Computed values

Cs2Pd3Se4 (No. 69) was studied in r2SCAN+rVV10, where its energy separation between the two highest valence bands equals 0.21 eV.
TiNbCrMn (F-43m) was studied in r2SCAN, where its magnetization equals 0.34 T and its spin polarization P at the Fermi energy equals -72 %.
Within r2SCAN, Sr2AuSn3 (No. 69) is found to have a n(Au 5d) per atom summed over filled states of 9.7, a mean energy of the filled gold 5d states measured from the Fermi level of -4.97 eV, a n(Sn 5s) per atom summed over filled states of 1.5, a mean energy of the filled tin 5s states measured from the Fermi level of -7.82 eV, a n(Sn 5p) per atom summed over filled states of 3.4 and a mean energy of the filled tin 5p states measured from the Fermi level of -2.62 eV.
Within r2SCAN+U shifted to the HSE06 gap, CrNbO4 (Pbcn) is found to have a refractive index along the a axis at 589 nm of 2.42, a n_b(589 nm) of 2.26 and a refractive index along the c axis at 589 nm of 2.42.
BaCu2Zn5 (No. 71) was studied in r2SCAN, where its atomic volume equals 18.4 Å³/atom.
YSc4S5 (No. 71) was studied in r2SCAN, where its yttrium 4d density of states at the Fermi energy per eV per yttrium atom equals 0.62, its scandium 3d density of states at the Fermi energy per eV per scandium atom equals 0.93 and its sulfur 3p density of states at the Fermi energy per eV per sulfur atom equals 0.069.
NiSiSe3 (C2/m) was studied in r2SCAN+rVV10, where its electron DOS effective mass equals 1.1 m_0, its effective density of states in the conduction band at 300 K equals 2.7e+19 per cm³, its splitting between the lowest and second-lowest conduction bands equals 0.20 eV, its hole effective mass m_p* equals 3.2 m_0, its m*_DOS,h equals 6.1 m_0 and its effective density of states for holes at T = 300 K equals 3.8e+20 per cm³.
Within r2SCAN+rVV10, Cs2SnI4Br2 (C2/m) is found to have a V_zz(Cs) of -0.47 ×10²¹ V/m², a cesium electric field gradient (EFG) asymmetry parameter of 0.83, a size of the Cs NMR quadrupolar coupling C_Q of 0.039 MHz, a position of the highest-frequency peak in the cesium NQR spectrum of 0.008 MHz, a V_zz(Sn) of 1.12 ×10²¹ V/m² and a tin electric field gradient (EFG) asymmetry parameter of 0.07.
KVO2Cl (P21/m) was studied in HSE06, where its calculated bandgap energy equals 3.52 eV.
Na2YCl5 (No. 63) was studied in r2SCAN+rVV10, where its n(Y 4d) per atom summed over filled states equals 1.6, its n(Cl 3p) per atom summed over filled states equals 5.6 and its centroid of the occupied Cl 3p PDOS (E_VBM = 0) equals -1.31 eV.
Sc6CuAg5 (No. 71) was studied in r2SCAN, where its color coordinate L* equals 66, its a* value equals 10, its CIE 1976 b* coordinate equals -2 and its CIELAB chroma equals 11.
K2U2NpS6 (C2/m) was studied in r2SCAN+rVV10, where its density of electronic states at ε_F equals 0.15 per eV per atom.
Within r2SCAN, SrCuIn (P21/m) is found to have a strontium 4d density of states at the Fermi energy per eV per strontium atom of 0.53, a copper 3d density of states at the Fermi energy per eV per copper atom of 0.11, an indium 5s density of states at the Fermi energy per eV per indium atom of 0.034 and an indium 5p density of states at the Fermi energy per eV per indium atom of 0.74.
Within r2SCAN, Ca3Ni2Zn2As4 (P-3m1) is found to have a bulk elastic modulus of 74 GPa.
Ag4Au5 (No. 139) was studied in r2SCAN, where its n(Ag 4d) per atom summed over filled states equals 9.9, its mean energy of the filled silver 4d states measured from the Fermi level equals -4.67 eV, its n(Au 5d) per atom summed over filled states equals 9.8 and its mean energy of the filled gold 5d states measured from the Fermi level equals -4.29 eV.
RbCdZrF7 (No. 63) was studied in r2SCAN, where its V_zz(Zr) equals 2.17 ×10²¹ V/m², its zirconium electric field gradient (EFG) asymmetry parameter equals 0.98, its size of the Zr NMR quadrupolar coupling C_Q equals 9.21 MHz and its position of the highest-frequency peak in the zirconium NQR spectrum equals 2.44 MHz.
Within r2SCAN+U, Co2Nb2O7 (No. 12) is found to have a b-axis hole effective mass of 3.6 m_0, a hole mass parallel to the c-axis of 9.6 m_0 and a m_h* normal to the bc plane of 16 m_0.
Within r2SCAN, EuUO4 (No. 166) is found to have a magnetization of 1.03 T and a spin polarization P at the Fermi energy of 100 %.
CaAu5Al2 (No. 71) was studied in r2SCAN, where its unscreened plasma frequency equals 5.78 eV, its RMS Fermi velocity equals 9.03 ×10⁵ m/s, its ρλ equals 13.6 ×10⁻¹⁶ Ω m², its ω_p,min equals 5.39 eV, its plasma frequency along the direction where it is highest equals 6.26 eV and its best-axis ρλ equals 11.5 ×10⁻¹⁶ Ω m².
C4H8CdCl2N8 (No. 14) was studied in r2SCAN+rVV10, where its n(H 1s) per atom summed over filled states equals 0.5, its centroid of the occupied H 1s PDOS (E_VBM = 0) equals -7.54 eV, its n(Cl 3p) per atom summed over filled states equals 5.7 and its centroid of the occupied Cl 3p PDOS (E_VBM = 0) equals -1.45 eV.
Within r2SCAN+U, CsBaCoF6 (No. 74) is found to have a largest local spin moment inside an integration sphere of 3.13 μB, a mean spin splitting ⟨ΔE_s⟩ of the filled bands (topmost 1 eV) of 0.015 eV, an avg. spin splitting (CBM to CBM + 1 eV) of 0.007 eV and an energy of the lowest competing magnetic order relative to the lowest altermagnetic order of 0.5 meV per magnetic atom.
K2VCl4 (No. 139) was studied in r2SCAN+U+rVV10, where its energy above hull (E_hull) equals 24 meV per atom and its crystallographic density D_x equals 2.43 g/cc.
Within r2SCAN, ScCrZn4 (F-43m) is found to have a density of electronic states at ε_F of 0.22 per eV per atom.
Within r2SCAN+U shifted to the HSE06 gap, Na2V3F8 (No. 12) is found to have an E_onset (direct absorption, α = 1/μm) of 5.12 eV, a calculated onset energy in excess of the band gap E_g of 1.63 eV, an E_onset (direct absorption, α = 10/μm) of 5.73 eV, a coefficient of direct absorption for 589 nm light of 0.00 per μm and an ideal PCE at 0.5 μm absorber thickness (direct transitions only) of 0.0 %.